DFT results

Compound & Symmetry & Case & Functional & Remark & Result \\
\hline
α-quartz SiO₂ & - & Al-C pair (AlSi–CSi), charge -1, C1 symmetry, local vibrational mode: the 2nd highest of 5, in a phonon gap & RPBE at r²SCAN's lattice & its lab check passed, but had no case like this & harmonic vibrational frequency 933 cm^-1 \\
Si & - & vacancy-H pair (V_{Si}–Hᵢ), charge -1, C3v symmetry, local vibrational mode: the highest of 2, mainly a stretch of Si-H & PBEsol at r²SCAN's lattice & the ground state's spin is unsure & vibrational wavenumber in the harmonic approximation using a cell with 64 sites and a single k point 1930 cm^-1 \\
Si₃N₄(0001) (β phase, clean surface) & - & gain peak (mostly the antisymmetric C-H stretch of CH2 bonded to C and N) in the infrared difference spectrum (after less before, reacting groups only, field normal to the surface, 20 cm-1 line width) of the step Hf(NEtMe)4 → Hf(NEtMe)3* + NEtMe*, 1.5 nm² cell & r²SCAN+rVV10 & such values missed their lab check in r2SCAN+rVV10; the product may have lower forms & harmonic frequency 2925 cm^-1 \\
otherwise H-terminated Ge(110) & - & band of the symmetric Ge-H stretch of GeH3 bonded to Ge (one mode per cell) at the reacting site before the step GeH3* → GeH* + H2(g) (at two bonded surface atoms (Ge-GeH3 and Ge-H)), 1.4 nm² cell & GGA-PBEsol & - & harmonic frequency 2049 cm^-1 \\
monoclinic HfO₂ & P2₁/c, monoclinic & Si-H pair (Si_{Hf}–Hᵢ), charge +1, C1 symmetry, local vibrational mode: the 3rd highest of 6, mainly a stretch of O-Si & HSE06 at r²SCAN's lattice & its lab check passed, but had no case like this & harmonic vibrational frequency 962 cm^-1 \\
4H-SiC & - & B on the Si site (BSi), 4H polytype, charge -1, C3v symmetry, local vibrational mode: the 3rd highest of 3, mostly of atoms other than the defect's B, in a phonon gap & HSE06 at r²SCAN's lattice & its lab check passed, but had no case like this & harmonic vibrational frequency 683 cm^-1 \\
GaN & - & Fe-S pair (FeGa–SN), charge +1, C3v symmetry, local vibrational mode: the highest of 2, mainly a stretch of Fe-S, in a phonon gap & r²SCAN & its lab check passed, but had no case like this & harmonic vibrational frequency 397 cm^-1; harmonic wavenumber ω for the ³⁴S-labeled defect (³⁴S replacing its own ³²S) 389 cm^-1 \\